KMnFeAs2 (No. 119) by r²SCAN -> total magnetic moment per atom 0.0 μB per atom